With GGA-PBEsol, we obtain for tetragonal PbCa3S4 (P4/mmm) (8 GPa) (remark: doubtful: two programs disagree under PBEsol) a mean clamped-ion dielectric constant of 9.319 and a zero-frequency electronic refractive index (directional average) of 3.053.
Calculations on orthorhombic CdMgTe2 (Pmc21) with LDA+U yield a mean clamped-ion dielectric constant of 6.930 and a zero-frequency electronic refractive index (directional average) of 2.632.
Calculations on pyrochlore Lu2Ti2O7 (Fd-3m) (-0.5% biaxial strain in the (001) plane) with r²SCAN yield a mean clamped-ion dielectric constant of 5.473, a zero-frequency electronic refractive index (directional average) of 2.340 and a refractive index difference ne − no of 0.008.
Calculations on tetragonal GaTlLi2Te4 (I-4) (uniaxially strained by +1% along [001]) with GGA-PBEsol (remark: doubtful) yield a mean clamped-ion dielectric constant of 9.014 and a zero-frequency electronic refractive index (directional average) of 3.002.
With r²SCAN, we obtain for Rb2KTeF (P4/mmm) a mean clamped-ion dielectric constant of 3.403, a zero-frequency electronic refractive index (directional average) of 1.845 and a refractive index difference ne − no of -0.004.
With GGA-PBEsol, we obtain for orthorhombic AuRb2Cs2I2Br (Cmmm) a mean clamped-ion dielectric constant of 2.996 and a zero-frequency electronic refractive index (directional average) of 1.731.
With LDA, we obtain for tetragonal Mg3BeTe4 (I-42m) a mean clamped-ion dielectric constant of 6.121, a zero-frequency electronic refractive index (directional average) of 2.474 and a refractive index difference ne − no of -0.011.
With r²SCAN, we obtain for orthorhombic AuZnKSe2 (Cmme) a mean clamped-ion dielectric constant of 5.473 and a zero-frequency electronic refractive index (directional average) of 2.340.
With GGA-PBEsol, we obtain for triclinic VCsOBrCl3 (P1) (biaxial ε∥ = +1%, (100) plane) (remark: doubtful) a mean clamped-ion dielectric constant of 3.664 and a zero-frequency electronic refractive index (directional average) of 1.914.
Calculations on monoclinic SnNa2Cl4F2 (C2/m) with r²SCAN yield a mean clamped-ion dielectric constant of 2.602 and a zero-frequency electronic refractive index (directional average) of 1.613.
Calculations on trigonal BiCdCsCl6 (P312) with AM05 yield a mean clamped-ion dielectric constant of 2.936, a zero-frequency electronic refractive index (directional average) of 1.713 and a refractive index difference ne − no of -0.161.
Calculations on B2 potassium hydride with r²SCAN yield a mean clamped-ion dielectric constant of 2.896, a zero-frequency electronic refractive index (directional average) of 1.702 and a refractive index difference ne − no of 0.000. Measurements on KH (cubic, Fm-3m) find a refractive index of 1.453 (at 589 nm).